DFT results

1. reaction of adsorbed Zn(C2H5)2 with adsorbed MoF6 to form adsorbed Zn(C2H5)2F and MoF5 on Mo(110): r2SCAN+rVV10//rev-vdW-DF2 (remark: the same calculation in rev-vdW-DF2 missed its lab check; an adsorbed state has a lower form, perhaps behind a barrier; the path may rise further; only an estimate, as no saddle converged; further bonds break past the saddle) activation barrier with respect to the separately adsorbed reactants 0.00 eV
2. the reaction CH2CH(O)CHCH* + O* → CH2CH(O)CHC* + OH* on Ir(111): RPBE//rev-vdW-DF2 activation barrier with respect to the separately adsorbed reactants 1.20 eV
3. cyclo[CCH(O)CH2CH2CHCH]* + O* → cyclo[CCH(O)CH2CHCHCH]* + OH* on Ru(10-11): optB88-vdW//rev-vdW-DF2 (remark: the same calculation in rev-vdW-DF2 missed its lab check) activation barrier with respect to the separately adsorbed reactants 1.41 eV
4. NH3(a) + Br(a) → NH2(a) + HBr(a) step on the Si termination of TiSi(210) (axis lengths b < c < a): rev-vdW-DF2 (remark: this method missed its lab check) activation barrier with respect to the separately adsorbed reactants 1.79 eV
5. the reaction W((CH3)3CN)2(N(CH3)2)2* + H* → W((CH3)3CN)2(N(CH3)2)* + HN(CH3)2* on W(110): RPBE//rev-vdW-DF2 activation barrier with respect to the separately adsorbed reactants 1.27 eV
6. reaction RhCp(CO)2* + O* → Rh(CO)2* + cyclo[CH(O)CHCHCHCH]* on Rh(111) precovered with 5.1 O per nm², 1.57 nm² of surface per periodic cell: RPBE//rev-vdW-DF2 (remark: the barrier may be too low, as DFT didn't follow the whole path; DFT didn't follow the whole path) activation barrier with respect to the separately adsorbed reactants 2.43 eV
7. Cu(C2H5)* + H* → Cu* + C2H6* on Cu(111): RPBE//rev-vdW-DF2 (remark: the saddle is only one stage's, and another may be higher; DFT didn't follow the whole path) activation barrier with respect to the separately adsorbed reactants 0.73 eV
8. reaction Ni(Me-amd)2* + H* → Ni(Me-amd)* + HMe-amd* on Si-terminated NiSi2(111), HMe-amd: N,N'-dimethylacetamidine, Me-amd: N,N'-dimethylacetamidinate: rev-vdW-DF2 (remark: this method missed its lab check; the saddle is only one stage's, and another may be higher; DFT didn't follow the whole path) activation barrier with respect to the separately adsorbed reactants 1.29 eV
9. reaction Ru(acac)2(CO)2* + H* → Ru(acac)(CO)2* + Hacac* on Al-terminated RuAl(100), Hacac: acetylacetone (enol), acac: acetylacetonate: optB88-vdW//rev-vdW-DF2 (remark: the same calculation in rev-vdW-DF2 missed its lab check; the barrier may be too low, as DFT didn't follow the whole path; the barrier may be far too high, as the path may not begin at the reactant's lowest pose; only an estimate, as no saddle converged) activation barrier with respect to the separately adsorbed reactants 1.30 eV
10. reaction Ru(EtCp)* + H* → Ru* + EtCpH* on Ru/Si-terminated CsCl-type RuSi(110), EtCpH: 1-ethylcyclopentadiene: rev-vdW-DF2 (remark: this method missed its lab check; the saddle has no imaginary mode on a rigid slab; close to its periodic image, so may depend on the cell's size; the saddle is only one stage's, and another may be higher; the barrier may be too low, as DFT didn't follow the whole path; DFT didn't follow the whole path) activation barrier with respect to the separately adsorbed reactants 2.67 eV
11. NH3* + F* → NH2* + HF* on Si-terminated CoSi2(111): rev-vdW-DF2 (remark: this method missed its lab check; a lower minimum lies just before the saddle) activation barrier with respect to the separately adsorbed reactants 1.24 eV
12. surface reaction NH3(ads) + F(ads) → NH2(ads) + HF(ads) on Si-terminated C49 TiSi2(021) (a < c < b setting): rev-vdW-DF2 (remark: this method missed its lab check) activation barrier with respect to the separately adsorbed reactants 0.93 eV
13. reaction Al(N(CH3)2)3* + TiCpCl3* → Al(N(CH3)2)3Cl* + TiCpCl2* on Al-terminated γ-TiAl(110): RPBE//rev-vdW-DF2 (remark: may include the slab's own magnetism; close to its periodic image, so may depend on the cell's size) activation barrier with respect to the separately adsorbed reactants 1.45 eV
14. RhF6* + AlCl3* -> RhF5* + AlCl3F* on Al/Rh-terminated RhAl (110): RPBE//rev-vdW-DF2 (remark: only an estimate, as no saddle converged; the top lies below the separated reactants or products) activation barrier with respect to the separately adsorbed reactants -1.20 eV
15. reaction Si2H6* + I* → SiH3SiH2* + HI* on Si-terminated ZrSi2(021) (axes c < a < b): optB88-vdW//rev-vdW-DF2 (remark: the same calculation in rev-vdW-DF2 missed its lab check; a pose with a barely broken bond is lower; the path may rise further; only an estimate, as no saddle converged) activation barrier with respect to the separately adsorbed reactants 0.94 eV
16. elementary step *Ni(tmeda)Cl2 + *Al(CH3)2Cl → *Ni(tmeda)Cl + *Al(CH3)2Cl2 on NiAl(110) (Al/Ni-terminated), tmeda: tetramethylethylenediamine: rev-vdW-DF2 (remark: this method missed its lab check; the path may rise further; only an estimate, as no saddle converged; further bonds break past the saddle) activation barrier with respect to the separately adsorbed reactants 0.48 eV
17. *MoI4 + *SiCl3 → *MoI3 + *SiCl3I on Si-terminated tetragonal-phase MoSi2(112): optB88-vdW//rev-vdW-DF2 (remark: the same calculation in rev-vdW-DF2 missed its lab check; the surface itself rearranges; only an estimate, as no saddle converged) activation barrier with respect to the separately adsorbed reactants 1.09 eV
18. the reaction WCl2* + H* → WCl* + HCl* on Si-terminated tetragonal WSi2(112): r2SCAN+rVV10//rev-vdW-DF2 (remark: the same calculation in rev-vdW-DF2 missed its lab check) activation barrier with respect to the separately adsorbed reactants 1.88 eV
19. Langmuir–Hinshelwood step TaF* + H* → Ta* + HF* on Si-terminated TaSi2(10-12): r2SCAN+rVV10//rev-vdW-DF2 (remark: the same calculation in rev-vdW-DF2 missed its lab check; only an estimate, as no saddle converged; the top lies below the separated reactants or products) activation barrier with respect to the separately adsorbed reactants 2.80 eV
20. CH2C* + O* → CHC* + OH* on Pt(111): r2SCAN+rVV10//rev-vdW-DF2 (remark: the same calculation in rev-vdW-DF2 missed its lab check) activation barrier with respect to the separately adsorbed reactants 1.62 eV
21. CHCHC(CHC)CHC* + O* → CCHC(CHC)CHC* + OH* on Co(0001): optB88-vdW//rev-vdW-DF2 (remark: the same calculation in rev-vdW-DF2 missed its lab check) activation barrier with respect to the separately adsorbed reactants 1.32 eV
22. TiHF3* + H* → TiF3* + H2* on Al-terminated Al3Ti(110): rev-vdW-DF2 (remark: this method missed its lab check; the saddle is only one stage's, and another may be higher; DFT didn't follow the whole path) activation barrier with respect to the separately adsorbed reactants 0.87 eV
23. Mo(NH2)F5* + H* → Mo(NH2)F4* + HF* on the Mo/N-terminated β-Mo2N(001) surface: rev-vdW-DF2 (remark: this method missed its lab check) activation barrier with respect to the separately adsorbed reactants 1.06 eV
24. reaction Nb(Cp)* + H* → Nb* + CpH* on Si-terminated NbSi2(10-12): r2SCAN+rVV10//rev-vdW-DF2 (remark: the same calculation in rev-vdW-DF2 missed its lab check; the saddle has no imaginary mode on a rigid slab; the saddle is only one stage's, and another may be higher; the barrier may be too low, as DFT didn't follow the whole path; DFT didn't follow the whole path) activation barrier with respect to the separately adsorbed reactants 4.08 eV